Simulation summary

oxygen interstitial (O_i) in a-InGaZnO<sub>4</sub> quenched at a rate of 270 K/ps, at a site where it rests at charge 0 as a peroxide ion, with O bonded to Ga at 1.90 Å, Ga at 2.04 Å, and O bonded to In at 2.31 Å, Zn at 2.31 Å, In at 2.63 Å / HISS (remark: a learned potential made the glass; not checked against measurements, and a related check on crystals missed; a single hole may be bound too weakly; one site in one model) / correlation energy U: -1.56 eV